ordered WSe₁.₅Te₀.₅ in P3m1, neutral W-on-Se antisite defect (W_Se) (site 3 of 3), 24-atom cell, from the pure elements by PET-MAD-S 1.6 (machine-learned potential) (remark: doubtful: it includes the strain energy of another functional's geometry) → ΔE_f 5.01 eV
Li6ZnCl8 in Fm-3m, neutral Cu interstitial, 30-atom cell, from the pure elements by RPBE → ΔE_f 2.73 eV
HfGeSi₄N₈ in I-4, neutral O interstitial (Oᵢ), 28-atom cell, from the pure elements by SevenNet-0+D3(BJ) (machine-learned potential) → ΔE_f 0.56 eV
CaCdBi₄O₁₂ in Pm, neutral O vacancy defect (v_O) (site 2 of 8), 36-atom cell, from the pure elements by r2SCAN (remark: doubtful: it includes the strain energy of another functional's geometry) → ΔE_f 1.03 eV
MnPd₂ in Pnma, neutral Pd vacancy defect (v_Pd) (site 2 of 2), 24-atom cell, Mn-rich by PET-OMat-S (machine-learned potential) → ΔE_f 1.22 eV
ordered Zr₀.₅Ti₀.₅Si₂ in F222, neutral Ti-on-Zr antisite defect (Ti_Zr), 36-atom cell, from the pure elements by SevenNet-0 (machine-learned potential) → ΔE_f -0.08 eV
In₈TeSSe₆ in Cm, neutral Se vacancy defect (v_Se) (site 2 of 6), 32-atom cell, from the pure elements by PET-OMAD-S+D3(BJ) (machine-learned potential) → ΔE_f 2.33 eV
In2PAs in R3m, neutral P vacancy, 28-atom cell, from the pure elements by PET-OMat-S (machine-learned potential) → ΔE_f 2.15 eV
LiB₂C₄ in Amm2, neutral B-on-Li antisite defect (B_Li), 28-atom cell, from the pure elements by r2SCAN (remark: doubtful: it includes the strain energy of another functional's geometry) → ΔE_f 1.82 eV
caesium iodate (CsIO₃) in R3m, neutral O vacancy defect (v_O), 35-atom cell, from the pure elements by PBE (remark: doubtful: it includes the strain energy of another functional's geometry) → ΔE_f 0.85 eV
In₂NAs in R3m, neutral In vacancy defect (v_In) (3-fold site), 52-atom cell, from the pure elements by SevenNet-l3i5 (machine-learned potential) → ΔE_f 2.00 eV
InGa₂AlSb₄ in Pmm2, neutral Al vacancy defect (v_Al), 32-atom cell, from the pure elements by PBEsol → ΔE_f 2.08 eV
Sb2Se3, neutral Se vacancy (3-fold site) in a sheet, 35-atom cell, Se-rich by PBEsol → ΔE_f 1.31 eV
ZrSnC₂ in P3m1, neutral Zr vacancy defect (v_Zr) (site 3 of 4), 48-atom cell, from the pure elements by SevenNet-l3i5+D3(BJ) (machine-learned potential) → ΔE_f 7.61 eV
InGaS3 in R3c, neutral S interstitial, 30-atom cell, from the pure elements by PBEsol (remark: doubtful: it includes the strain energy of another functional's geometry) → ΔE_f 0.56 eV
TaMoS₂Se₂ in P-6m2, neutral Se-on-S antisite defect (Se_S), 24-atom cell, from the pure elements by PET-OMAD-S (machine-learned potential) (remark: doubtful: it includes the strain energy of another functional's geometry) → ΔE_f 0.27 eV
HfNbAlC in P-3m1, neutral Hf-on-Nb antisite defect (Hf_Nb), 32-atom cell, from the pure elements by PBE (remark: doubtful: it includes the strain energy of another functional's geometry) → ΔE_f -0.51 eV
MoSSe in P3m1, neutral Mo vacancy defect (v_Mo) (site 1 of 4), 36-atom cell, from the pure elements by LDA (remark: doubtful: it includes the strain energy of another functional's geometry) → ΔE_f 5.90 eV
Ni₂AuSn in Fm-3m, neutral Ni-on-Sn antisite defect (Ni_Sn), 32-atom cell, from the pure elements by PBEsol → ΔE_f 1.47 eV
aluminium antimonide (AlSb), neutral Al self-interstitial (Alᵢ), 54-atom cell, Sb-rich by PBEsol → ΔE_f 2.25 eV
WTiN2 in P-3m1, neutral W vacancy, 36-atom cell, from the pure elements by r2SCAN (remark: doubtful: it includes the strain energy of another functional's geometry) → ΔE_f 1.24 eV
LaY2LuO6 in P3m1, neutral O vacancy (next to 3 La, 6 O and 3 Y), 30-atom cell, from the pure elements by r2SCAN → ΔE_f 6.77 eV
ordered W₀.₇₅Mo₀.₂₅O₃ in P4mm, neutral W vacancy defect (v_W) (site 2 of 3), 32-atom cell, from the pure elements by PET-OMAD-S (machine-learned potential) → ΔE_f 19.20 eV
zinc orthosilicate-II, neutral Zn vacancy defect (v_Zn), 28-atom cell, from the pure elements by r²SCAN+rVV10 → ΔE_f 7.26 eV
MnFe2Al in R-3m, neutral Fe vacancy, 32-atom cell, from the pure elements by LDA (remark: doubtful) → ΔE_f 1.83 eV
YSeH in P-6m2, neutral Se vacancy defect (v_Se), 24-atom cell, from the pure elements by PET-OMat-S (machine-learned potential) → ΔE_f 4.21 eV
Sn6Ge3Si5 in P1, neutral Si vacancy (next to 1 Ge and 3 Si), 28-atom cell, from the pure elements by PBE → ΔE_f 1.60 eV
Pt₂Si₃ in P6₃/mmc, neutral Si-on-Pt antisite defect (Si_Pt), 30-atom cell, Pt-rich by PBE → ΔE_f 2.87 eV
KMgAs in Pmmn, neutral K vacancy defect (v_K), under -3% of biaxial strain in the (100) plane (on the ordered crystal's own axes), 24-atom cell, from the pure elements by PBE → ΔE_f 1.67 eV
IrCo in R-3m, neutral Ir vacancy defect (v_Ir), under -1.5% of biaxial strain in the (0001) plane ({111} on the underlying cubic axes), 32-atom cell, Ir-rich by MACE-MPA-0 (machine-learned potential) (remark: not the ground state) → ΔE_f 1.75 eV
Mg₃CdZn₂O₆ in P3m1, neutral Mg vacancy defect (v_Mg) (site 1 of 3), 36-atom cell, from the pure elements by PBE → ΔE_f 8.34 eV
TiSnS₄ in P-3m1, neutral S vacancy defect (v_S) (next to 3 Ti), under -1.2% of biaxial strain in the (0001) plane, 24-atom cell, from the pure elements by PBE+D3(BJ) → ΔE_f 2.70 eV